Simulation summary

## rock-salt PbSe (space group Fm-3m), Bi on Se's site
hybrid DFT (HSE06) results
minimum Bi–Pb interatomic distance in charge state -1: 3.10 Å
Δr(Bi) from the lattice site, q = -1: 0.01 Å